DFT results

tetragonal ordered In0.25Ga0.75Sb [I-42m]
functional: PBEsol
enthalpy of formation: -0.10 eV atom⁻¹

tetragonal CaAgCdSi2 [I-4m2]
functional: HSE06
enthalpy of formation: -0.24 eV atom⁻¹

orthorhombic Cu2SiSe3 [Imm2]
functional: HSE06
enthalpy of formation: -0.41 eV atom⁻¹

monoclinic Sr2BiNbO6 [C2/m]
functional: MACE-MPA-0 (machine-learned potential)
enthalpy of formation: -2.59 eV atom⁻¹

monoclinic AgBrCl [P21/m]
functional: vdW-DF-C09
enthalpy of formation: -0.52 eV atom⁻¹

monoclinic Y2Au2SO3 [Pm]
functional: SevenNet-0 (machine-learned potential)
remark: doubtful: it relaxed to a cell whose proportions differ from the given one's by over 8%
enthalpy of formation: -1.93 eV atom⁻¹

rhombohedral ordered Sc0.5In0.5N [R3m]
functional: PBEsol+SOC
remark: doubtful: it includes the strain energy of another functional's geometry
enthalpy of formation: -0.86 eV atom⁻¹

orthorhombic TiW2Pt [Ama2]
functional: HSE06
enthalpy of formation: -0.28 eV atom⁻¹